## trigonal ordered Mg0.5Cd0.5O (P3m1)
r²SCAN results
elastic stiffness constant C33: 198.0 GPa
elastic stiffness constant C44: 25.98 GPa
Hill-averaged Poisson ratio: 0.374
speed of sound (longitudinal, polycrystalline): 5.505 km/s
transverse sound velocity vt of the polycrystalline aggregate: 2.473 km/s
θD from elastic constants: 344.6 K